DFT results

We ran SevenNet-l3i5 (machine-learned potential) on NbW in Amm2, #38 and found that its formation energy is -0.08 eV/atom.
We ran PBEsol on antiperovskite Sr3SnO in Pm-3m, #221 and found that its formation energy is -1.59 eV/atom.
We ran LAK on PdPtOCl2 in C2/c (remark: doubtful: it includes the strain energy of another functional's geometry) and found that its formation energy is -0.72 eV/atom.
We ran r²SCAN on Y5Sc3P8 in R-3m, #166 and found that its formation energy is -1.79 eV/atom.
When RhPt4 in I4/m, #87 is calculated with SOGGA (remark: doubtful: it includes the strain energy of another functional's geometry), the formation energy is 0.00 eV/atom.
We ran PET-OMat-S (machine-learned potential) on Co2Ni3 in I4/mmm, #139 and found that its formation energy is -0.01 eV/atom.
When La3ScCo4Ge2Si2 in I4mm, #107 is calculated with PBEsol (remark: doubtful: it relaxed to a cell whose proportions differ from the given one's by over 8%), the formation energy is -0.68 eV/atom.
We ran HSE06 on LaAg4Al2 in I4/mmm (remark: doubtful: it includes the strain energy of another functional's geometry) and found that its formation energy is -0.27 eV/atom.
We ran PET-OMAD-S (machine-learned potential) on ScZrGe in P4/nmm, #129 and found that its formation energy is -0.75 eV/atom.
When a sheet of Sn2SSe3 in R-3m (1 layer) is calculated with MS-B86bl (remark: doubtful: it includes the strain energy of another functional's geometry), the formation energy is -0.33 eV/atom.
When Hf3S3Se2Te in Cm, #8 is calculated with vdW-DF2 (remark: doubtful: it includes the strain energy of another functional's geometry), the formation energy is -1.22 eV/atom.
When La3GeN in P4/mbm, #127 is calculated with PET-OMat-S (machine-learned potential), the formation energy is -0.95 eV/atom.
When Mg2Cd3Se2Te3 in I-4m2, #119 is calculated with PET-OMat-S+D3(BJ) (machine-learned potential), the formation energy is -0.61 eV/atom.
When InP is calculated with r2SCAN+SOC (remark: doubtful: it includes the strain energy of another functional's geometry), the formation energy is -0.38 eV/atom. As measured, it has a formation enthalpy of -88.7 kJ/mol (298 K).
When CaPd2Sn in P63/mmc, #194 is calculated with SCAN+rVV10 (remark: doubtful: it includes the strain energy of another functional's geometry), the formation energy is -0.78 eV/atom.
We ran r²SCAN on Ti2GaC in R3m, #160 and found that its formation energy is -0.85 eV/atom.
We ran r2SCAN+rVV10 on Ni10Al2SeS3 in Amm2, #38 and found that its formation energy is -0.50 eV/atom.
We ran MACE-MPA-0 (machine-learned potential) on RbKBrI in P4/mmm, #123 and found that its formation energy is -1.75 eV/atom.
When CuFeCoSn2 in Pmma, #51 is calculated with PET-OMat-S (machine-learned potential), the formation energy is 0.00 eV/atom.
We ran r²SCAN on Co2Ni3Ru3Ge2Si6 in P1, #1 and found that its formation energy is -0.43 eV/atom.
We ran SevenNet-0 (machine-learned potential) on V4AuC2S in P-6m2, #187 and found that its formation energy is -0.57 eV/atom.
We ran AM05 on YScO3 in R-3, #148 (remark: doubtful: it includes the strain energy of another functional's geometry) and found that its formation energy is -3.61 eV/atom.
We ran HSE06 on Pt4Pd4Bi in I4/mmm (remark: doubtful: it includes the strain energy of another functional's geometry) and found that its formation energy is -0.20 eV/atom.
We ran HSE06 on ordered MgSe0.5Te0.5 in I-42d, #122 and found that its formation energy is -1.21 eV/atom.
We ran r²SCAN on LiInF3 in P-1, #2 (remark: doubtful: it includes the strain energy of another functional's geometry) and found that its formation energy is -2.75 eV/atom.
We ran PBEsol on Ti5WGe2Si2 in Cmmm and found that its formation energy is -0.44 eV/atom.
When Al4Zr3O12 in R-3, #148 is calculated with MS1 (remark: doubtful: it includes the strain energy of another functional's geometry), the formation energy is -3.28 eV/atom.
We ran PBEsol on Pt2AuSn6 in P-31m and found that its formation energy is -0.31 eV/atom.
We ran r2SCAN+D3(BJ) on a two-dimensional structure of GaSF in P3m1, #156 (1 layer) and found that its formation energy is -1.55 eV/atom.
We ran MACE-MPA-0 (machine-learned potential) on Co4Pt3Pd2Ni in P4/mmm, #123 and found that its formation energy is -0.03 eV/atom.
When AuAg8 in I4/mmm, #139 is calculated with GAM (remark: doubtful: it includes the strain energy of another functional's geometry), the formation energy is 0.03 eV/atom.
When Y2Ag2S2TeSe in P1 is calculated with PBEsol, the formation energy is -1.21 eV/atom.